- Ag5Zn (space group Pmmm, #47): hybrid DFT (HSE06) E_f -0.02 eV/atom